Computed values

crystal & symmetry & system & theory & remark & energy of substitution [eV] \\
\hline
Ga$_2$InP$_3$ & #156 & Si$_{\mathrm{Ga}}$ defect (site 1 of 2), 1 of 8 replaced & DFT-LDA & doubtful: it includes the strain energy of another functional's geometry & 1.14 \\
ordered Mg$_{0.5}$Zn$_{0.5}$O & #8 & In$_{\mathrm{Zn}}$ defect (site 2 of 3), 1 of 9 replaced & DFT (PBEsol) & - & 1.04 \\
ordered SnSSe$_{0.5}$Te$_{0.5}$ & #156 & Sb$_{\mathrm{Te}}$ defect, (0001) biaxial strain ε$_∥$ = -2% (ordered-cell indexing), 1 of 4 sublattice sites & PBE+D3(BJ) & - & 0.08 \\
ordered Si$_{0.5}$Ge$_{0.25}$Sn$_{0.25}$ & #115 & Bi$_{\mathrm{Sn}}$ defect, (001)-oriented, in-plane biaxial strain of +2%, 1 of 8 sites doped & r2SCAN meta-GGA & doubtful: it includes the strain energy of another functional's geometry & 1.23 \\
ordered Ge$_{0.75}$Si$_{0.25}$ & #156 & P$_{\mathrm{Ge}}$ defect (site 5 of 9), 1 of 27 replaced & PET-MAD-S 1.6 (machine-learned potential) & - & 0.33 \\
anhydrite (CaO$_4$S) & - & In$_{\mathrm{Ca}}$ defect, 1 of 8 replaced & DFT (PBEsol) & - & 6.18 \\
Al$_2$NbRu$_4$Ti & #123 & Hg$_{\mathrm{Al}}$ defect (site 2 of 2), 1 of 8 replaced & PET-OMat-S (machine-learned potential) & - & 3.43 \\
ordered In$_{0.5}$Ga$_{0.5}$P$_{0.5}$As$_{0.5}$ & #160 & Al$_{\mathrm{Ga}}$ defect, 1 of 7 replaced & DFT (PBEsol) & - & -0.35 \\
CdTe$_3$Zn$_2$ & #186 & Al$_{\mathrm{Zn}}$ defect (site 1 of 2), 1 of 12 replaced & r2SCAN+D3(BJ)-ATM & doubtful: it includes the strain energy of another functional's geometry & 1.25 \\
MoSeTe & #186 & Bi$_{\mathrm{Te}}$ defect, 1 of 8 replaced & rev-vdW-DF2 & - & 1.32 \\
PdPtSi & #119 & Au$_{\mathrm{Pt}}$ defect, 1 of 8 replaced & MACE-MPA-0 (machine-learned potential) & doubtful & 1.36 \\
Ge$_2$SnTe$_3$ & #8 & Sb$_{\mathrm{Sn}}$ defect, 1 of 4 replaced & DFT (PBE) & - & 0.96 \\
ordered Ga$_{0.5}$Al$_{0.5}$ & #166 & In$_{\mathrm{Al}}$ defect, 1 of 16 replaced & DFT (PBE) & doubtful & 0.41 \\
Si2CGe & P3m1 & S substituting for C, 1 in 9 & PET-OMAD-S (machine-learned potential) & - & -0.59 \\
L21 AlNbRu$_2$ & - & Ta$_{\mathrm{Nb}}$ defect, 1 of 8 replaced & DFT (PBEsol) & - & -0.28 \\
Al$_3$Cu$_2$ & #164 & Zn$_{\mathrm{Al}}$ defect (11-fold site), (0001)-oriented, in-plane biaxial strain of +1.6%, 1 of 27 sites doped & DFT (PBE) & doubtful & -0.12 \\
ordered Hf$_{1.5}$Zr$_{0.5}$MoN$_3$ & #146 & Na$_{\mathrm{Zr}}$ defect, 1 of 4 replaced & DFT (PBEsol) & - & 2.54 \\
As$_2$CCa$_3$V & #187 & Ta$_{\mathrm{V}}$ defect, 1 of 4 replaced & DFT (PBE) & doubtful: it includes the strain energy of another functional's geometry & -0.34 \\
Ba$_2$GeSe$_2$Te$_2$ & #11 & I$_{\mathrm{Te}}$ defect (site 2 of 2), 1 of 8 replaced & rSCAN & doubtful: it includes the strain energy of another functional's geometry & -0.21 \\
β-F$_2$Pb & - & Ba$_{\mathrm{Pb}}$ defect, 1 of 8 replaced & MACE-MPA-0 (machine-learned potential) & - & -4.36 \\
1T-RhTe2 & P-3m1 & P substituting for Te, 1 in 18 & PET-MAD-S 1.6 (machine-learned potential) & doubtful: it includes the strain energy of another functional's geometry & 0.60 \\
cubic Si$_2$Sr & - & La$_{\mathrm{Sr}}$ defect, 1 of 16 replaced & PET-OMat-S (machine-learned potential) & - & -0.30 \\
eskolaite (Cr$_2$O$_3$) & - & Cl$_{\mathrm{O}}$ defect, 1 of 24 replaced & DFT (PBEsol) & - & 4.79 \\
AgInI4 & P-3m1 & Te substituting for I (site 3 of 4), 1 in 24 & MACE-MPA-0 (machine-learned potential) & doubtful: it includes the strain energy of another functional's geometry & 0.06 \\